First-principles data

formula  symmetry  case  theory  remark  result  measured
selenium (Se)  C2221  +1% uniaxial strain along [100], other dimensions held  rev-vdW-DF2  -  energy relative to the unstrained structure 0.325 meV/atom; longitudinal stress in uniaxial tension (+) or compression (−) 0.473 GPa  -
Y2SiGe  Amm2  -  HSE12  -  mean density of states in a window of roughly ±0.2 eV centred on E_F 0.342 states/eV per atom; average band velocity magnitude at E_F 6.754 10⁵ m/s  -
Zn2Cd2SSe3  P-421m  -  HSE06  -  mean atomic volume 25.0 Å^3/atom  -
Ga3AlAu2Cu2Ta16  I422  at 3 GPa  r2SCAN  -  relative change in volume ΔV/V_0 -1.381 %  -
ThS2  P4/nmm  -  r2SCAN  -  lowest optical phonon frequency at Γ (imaginary shown as negative) 45.80 cm⁻¹  -
intermetallic MgCdCu3Sn  P63mc  -  PET-OMAD-S (machine-learned potential)  without LO-TO splitting  ω_max(Γ) 265 cm⁻¹  -
hafnium tantalum vanadium oxide (HfTa2VO8)  C222  at 6 GPa  MS2  -  total magnetic moment per atom 0.22 μ_B/atom  -
NbHfCSi  R3m  -  MACE-MPA-0 (machine-learned potential)  without LO-TO splitting  ω_max(Γ) 497 cm⁻¹  -
W4Nb2C3N3  P3m1  -  PBEsol  -  incompressibility 370 GPa  -
intermetallic ScPtPd2  P4/mmm  -  SevenNet-0 (machine-learned potential)  -  lowest optical phonon frequency at Γ (imaginary shown as negative) 77.26 cm⁻¹  -
α-KrF2  I4/mmm  -  PET-MAD-S 1.6 (machine-learned potential)  doubtful: it includes the strain energy of another functional's geometry  E_form -0.05 eV atom⁻¹  KrF2 (solid): formation enthalpy = 18.8 kJ/mol (298 K)
Sc8AsP3S4  R-3m  -  r2SCAN+SOC  -  mean atomic volume 18.5 Å^3/atom  -
SrO2  I4/mmm  -1% uniaxial strain along [100]  r2SCAN  -  energy relative to the unstrained structure 0.625 meV/atom; longitudinal stress in uniaxial tension (+) or compression (−) -1.462 GPa  -
YGaCl6  R-3  -  HSE06  -  calculated smallest valence-to-conduction band gap at the same k-point 4.602 eV; polycrystalline shear modulus in the Voigt-Reuss-Hill approximation 18.89 GPa; Young's modulus (Voigt–Reuss–Hill average) 44.94 GPa; c11 42.98 GPa; c12 2.63 GPa; c13 19.68 GPa  -
Co2La2MgLiSi4  C222  -  HSEsol  -  total magnetic moment per atom 0.33 μ_B/atom  -
chromium molybdenum vanadium nitride (Cr2MoVN4)  P3m1  P3m1 order with 4% unlike pairs  r2SCAN  -  E_form -0.68 eV atom⁻¹  -
MnCN2  P63/mmc  -  r2SCAN  not the ground state  unit-cell parameter a 3.345 angstrom; c 9.543 angstrom; mass density 3.410 g/cm3; mean nearest-neighbour distance 1.484 angstrom  -
lanthanum zinc antimonide (La2ZnSb4)  P-4m2  on the lattice of Y2ZnSb4  r2SCAN  -  calculated VBM–CBM gap 0.00 eV  -
gallium aluminum antimonide (GaAlSb2)  P3m1  -  r2SCAN+SOC  -  mean atomic volume 29.1 Å^3/atom  -
tantalum diarsenide (TaAs2)  C2/m  +2% biaxial strain in the (001) plane, other dimensions held  MS-B86bl  -  energy relative to the unstrained structure 14.63 meV/atom; half-trace of the in-plane stress tensor (compression negative) 6.363 GPa  -
intermetallic MoRu3  Pmm2  -  SCAN  -  mean density of states in a window of roughly ±0.2 eV centred on E_F 0.859 states/eV per atom; average band velocity magnitude at E_F 4.715 10⁵ m/s  -
CaPtPd2  P4/mmm  -  r2SCAN  -  c13 108.2 GPa; c33 162.9 GPa; c44 65.10 GPa; ν (Hill average) 0.338; polycrystalline longitudinal sound velocity 4.146 km s⁻¹; isotropic aggregate V_S 2.053 km s⁻¹  -
intermetallic NbPt5Zn2  I4/mmm  -2% biaxial strain in the (001) plane  MACE-MPA-0 (machine-learned potential)  -  energy relative to the unstrained structure 10.39 meV/atom; half-trace of the in-plane stress tensor (compression negative) -5.707 GPa  -
intermetallic CoPd  Pmma  +1.5% biaxial strain in the (001) plane  SevenNet-l3i5 (machine-learned potential)  -  mean atomic volume 13.7 Å^3/atom  -
intermetallic MnCoBi3  Cmmm  -  PET-OMat-S (machine-learned potential)  -  mean atomic volume 24.3 Å^3/atom  -
iron cobalt silicide (Fe3Co4Si2)  P-3m1  -  SevenNet-l3i5 (machine-learned potential)  -  incompressibility 188 GPa  -
niobium molybdenum carbide (NbMoC2)  P-6m2  -  PBEsol  -  mean density of states in a window of roughly ±0.4 eV centred on E_F 0.512 states/eV per atom; energy relative to the P-62m ordering -10.58 meV/atom  -
Hg5BeS4Te2  P3m1  -  PET-MAD-S 1.6 (machine-learned potential)  -  c44 12.70 GPa; ν (Hill average) 0.363; polycrystalline longitudinal sound velocity 3.150 km s⁻¹; isotropic aggregate V_S 1.459 km s⁻¹; Debye temperature from elastic constants 163.3 K  -
Au6InGe  Pmmm  -  MACE-MPA-0 (machine-learned potential)  -  energy relative to the I4/mmm ordering 1.461 meV/atom  -
CrW3C2N2  P-6m2  -  r2SCAN  -  mean density of states in a window of roughly ±0.2 eV centred on E_F 0.374 states/eV per atom  -
tin carbide (Sn3C2)  I-4m2  -  LDA  doubtful: it includes the strain energy of another functional's geometry  E_form 0.96 eV atom⁻¹  -
In7P4As3  R3m  -  r2SCAN  -  E_form -0.37 eV atom⁻¹  -